{"compound": "single Ru adatom at an A step (with a square microfacet) of Cu(111)", "method": "transition-state theory on RPBE with r2SCAN+rVV10's prefactor", "remark": "the same calculation in r2SCAN+rVV10 missed its lab check on barriers; the adatom is metastable, as it's lower once it enters or rearranges the surface", "hop frequency per pathway along the bottom of the step at 25 °C [s⁻¹]": 640000, "hop frequency per pathway along the bottom of the step at 100 °C [s⁻¹]": 1.4e+07, "hop frequency per pathway along the bottom of the step at 250 °C [s⁻¹]": 5e+08, "hop frequency per pathway along the bottom of the step at 400 °C [s⁻¹]": 3.5e+09}